First-principles data

Compound, Space group, Case, Theory, Work function [eV]
VB, I41/amd, (112) surface, r²SCAN, 4.61
Sc₂CuGa₈, P4/mmm, (113) surface plane, r²SCAN, 4.32
Hf₂TiNbN₄, R3̄m, (011̄5) surface plane, r²SCAN, 2.86
Mn₂Co₄AlSn, R3̄m, (101̄0) surface plane, r²SCAN, 4.31
Ta2WB2, P4/mbm, (100) surface, r²SCAN, 4.28
HfBeGe, P6̄m2, (112̄1) surface plane, GGA-PBEsol, 4.13
niobium dioxide, P2₁/c, (010) surface plane, r²SCAN+rVV10, 4.69
Mg2Au, P6222, (10-10) surface, r²SCAN, 3.66
HfZrCu, Fmmm, (120) surface plane, r²SCAN, 3.68
Cu₃ScS₄, I4̄2m, (100) surface plane, r²SCAN, 5.49
GeSiB6, Imma, (010) surface, r²SCAN, 4.32
Mg₆SnO₃, P3̄m1, (011̄4) surface plane, r²SCAN, 3.04
Co2P, Fm-3m, "(331) surface, no spin", GGA-PBEsol, 4.69
HgCd₂, P6₃/mmc, (202̄3) surface plane, r²SCAN+rVV10, 4.12
Ni3GeO8, R-3m, "(11-23) surface, no spin", r²SCAN, 6.70
Ta₅VRe₄, P4/mmm, (105) surface plane, GGA-PBEsol, 4.82